{"compound": "Lu1 Pt1 Sn1", "space_group": "P31m", "system": "neutral Sn(Pt) defect (next to 3 Lu and 6 Sn), 27-atom simulation cell, with respect to the elemental phases", "method": "DFT-HSE06", "remark": "doubtful: it includes the strain energy of another functional's geometry", "ΔEf [eV]": 3.5}
{"compound": "C1 Ru2 Y1 Zn2", "space_group": "P4/mmm", "system": "neutral H(i) defect, 24-atom simulation cell, with respect to the elemental phases", "method": "DFT-r2SCAN", "ΔEf [eV]": 0.0}